DFT results

Calculations on interstitial oxygen in an m-ZrO$_{2}$(010) stack contacted on both sides by TiN(001) electrodes, with an O excess of 5.5 nm⁻² (1.8 Å from the electrode's outer plane at interface 2, 9.2×10¹³ per cm²) with r²SCAN (remark: one site in one model; the defect moves or rebonds away from this site; includes a wider rearrangement of the stack; not checked against measurements) yield a formation energy at the electrode's Fermi level (against O2 molecules) of -1.87 eV.
With r2SCAN-D4//ωB97X-D3(BJ), we obtain for the gas-phase dissociative electron attachment e⁻ + InMe2(OSiMe3) → InMe(OSiMe3)⁻ + CH3 (remark: not checked against measurements) a thermochemical threshold energy at 0 K of 0.52 eV.